Simulation summary

Crystal, Space group, Case, Functional, Remark, Result
CoNi2Al2, -, "(10-11)-oriented film, approximately 9 Å thick, indexed in the unit cell of the ordered structure", hybrid DFT (HSE06), doubtful, spin polarisation near the Fermi level 7.97 %
GeO2, Pna21, "(010) surface, 14.3 Å film", DFT (r2SCAN), -, E_vac − E_VBM 8.18 eV
Ir5Rh3, "Cmmm, #65", -, DFT (r2SCAN), -, unit cell dimension a 7.653 Å; unit cell dimension b 7.664 Å; c-axis lattice parameter 3.822 Å
HfZrTaSe6, -, "neutral Hf vacancy defect (Vac_Hf) in a sheet, cell size N_atoms = 36", DFT (r2SCAN), -, density of states within about 0.4 eV of the Fermi energy 0.081 states/eV per atom
Pt4Pd3, Immm, -, r2SCAN+SOC, -, density of states within about 0.2 eV of the Fermi energy 1.656 states/eV per atom
Sr5CaAs4P2, "Amm2, #38", -, BEEF-vdW, doubtful: the gap is so narrow that the bands may be inverted, hole effective mass (harmonic mean over directions) 0.578 m0
CaMg3C6, "Pm, #6", -, Hartree-Fock, -, bulk modulus B 83 GPa
SrPb2Zr3F18, "Immm, #71", -, DFT (r2SCAN), -, average distance from Pb to its 6 nearest neighbors 2.450 Å
open-framework silicon (Si24), -, "vanadium substitutional (site 2 of 3), substitution level 1/36", DFT (r2SCAN), -, calculated HOMO-LUMO gap 0.113 eV
Zr6NO, "R32, #155", "O-site C (C_O), substitution level 1/4", DFT (PBEsol), -, density of states within about 0.4 eV of the Fermi energy 0.772 states/eV per atom
YPd7Si2, "I4/mmm, #139", "neutral interstitial H (H_i), cell size N_atoms = 30", SCAN+rVV10, -, density of states within about 0.4 eV of the Fermi energy 0.263 states/eV per atom
LaAu4ZnAl2, R-3m, "Sn substituting for Zn, 1 in 4", DFT (r2SCAN), doubtful, substitution energy E_sub 1.18 eV
Ba2ZnO2Cl2, "C2/m, #12", "neutral Zn vacancy defect (Vac_Zn), cell size N_atoms = 28", hybrid DFT (HSE06), doubtful, calculated largest spacing between adjacent energy levels near the Fermi level 2.817 eV
Nb2WMoSe8, P1, "neutral Nb vacancy (site 1 of 2), 24-atom cell, from the pure elements", r2SCAN-L, doubtful: it includes the strain energy of another functional's geometry, formation energy E_f 4.83 eV
Ti4CoSn, "P4/mcc, #124", "Sn-site Al (Al_Sn), substitution level 1/4", DFT (r2SCAN), -, unit cell dimension a 6.197 Å; c-axis lattice parameter 5.240 Å; average nearest-neighbor distance at the 10-coordinate dopant site 2.765 Å; ΔV/V (per-atom volumes) -1.705 %
Ni6SnSe2, "Cm, #8", "Sn-site Ga (Ga_Sn), substitution level 1/4", SOGGA, -, density of states within about 0.4 eV of the Fermi energy 0.723 states/eV per atom